Calculated properties

GGA-PBEsol gives rhombohedral InGaZnO4 in No. 160 (-1% [11-20] uniaxial strain) a conduction-band effective mass of 0.19 m_e. Experimentally, unstrained InGaZnO4 (amorphous) has an electron mass of 0.34 m_e.